Calculated properties

Task: estimate the SCAN result for the (110) surface of HfTiO4 (I41md) (7.1 Å film).
Answer: CBM depth below vacuum 5.09 eV

Task: estimate the PBE0@PBE result for the (010) lanthanum yttrium oxide surface (P2$_1$/m, #11) (3.8 Å thin film).
Answer: CBM depth below vacuum 0.93 eV

Task: estimate the r2SCAN+rVV10 result for a 2D form of β-H$_2$NiO$_2$ (3-layer slab).
Answer: CBM depth below vacuum 0.90 eV

Task: estimate the LDA result for the (100) surface of TiSiO4 (Cmmm) (12.5 Å film).
Answer: CBM depth below vacuum 6.79 eV

Q: What does LDA give for the (010) MgCd$_3$O$_4$ surface (Cm, #8) (7.1 Å thin film)?
A: The CBM depth below vacuum is 5.19 eV.

Task: estimate the HSE06@PBE result for the (010) Ga$_3$AlAs$_4$ surface (Cm, #8) (6.1 Å thin film).
Answer: CBM depth below vacuum 4.55 eV

In experiments on AlN (wurtzite, P63mc), the electron affinity is 1.9 eV (298 K).
Task: estimate the MS2 result for the (110) 3C-aluminum nitride surface (6.2 Å thin film).
Answer: CBM depth below vacuum 3.00 eV

Task: estimate the PBE+D3(BJ) result for a sheet of Ge2CO2 (I-4m2) (2 layers).
Answer: CBM depth below vacuum 5.95 eV

Task: estimate the PBEsol result for the (100) LaSbTe surface (P4/nmm, #129) (4.4 Å thin film).
Answer: CBM depth below vacuum 4.83 eV

Task: estimate the PBE result for the (110) surface of rutile MgF2 (P42/mnm) (16.4 Å film).
Answer: CBM depth below vacuum 2.85 eV

Task: estimate the HSE06 result for the (11$\bar{2}$0) CdHgTe$_2$ surface (R3m, #160) (9.2 Å thin film).
Answer: CBM depth below vacuum 3.87 eV

Task: estimate the HSE06 result for a 2D form of indium monosulfide (P6$_3$/mmc, #194) (2-layer slab).
Answer: CBM depth below vacuum 4.30 eV

Task: estimate the PBEsol result for the (100) YSc$_4$N$_5$ surface (C2/m, #12) (9.3 Å thin film).
Answer: CBM depth below vacuum 3.21 eV

Q: What does HSE06 give for a 2D form of BiSbSeTe$_2$ (P2$_1$/m, #11) (2-layer slab)?
A: The CBM depth below vacuum is 4.39 eV.

Task: estimate the PBE0 result for P at a substitutional site (P$_{\mathrm{C}}$) in a sheet of carbon (3.12% P substitution).
Answer: CBM depth below vacuum 3.68 eV

Task: estimate the HSE06@PBE result for the (001) GeSiO$_4$ surface (P2$_1$, #4) (21.1 Å thin film).
Answer: CBM depth below vacuum 4.52 eV